First-principles data

Q: What does GGA-PBEsol give for tetragonal Mg-Ga-Sn compound Mg4GaSn5 (No. 123) (+3% uniaxial strain along [110])?
A: The N(E) within ~0.2 eV of EF is 0.433 states/eV per atom, the E(ε) − E(0) is 1.415 meV/atom and the uniaxial stress (+ tensile, − compressive) is 0.508 GPa.